Calculated properties

r2SCAN gives H-doped Σ3 (111)[1-10] symmetric tilt grain boundary of fcc Ir (substituting for Ir 3.5 Å from the boundary plane, one solute atom per 0.77 nm²) (remark: this method missed its lab check; the solute relaxes over 1 Å off that site) a segregation energy from an interstitial site in bulk Ir (negative if bound) of 0.50 eV.